First-principles data

When Ca2Ni2Sn [No. 71] is calculated with r²SCAN, the volume is 20.6 Å³ per atom.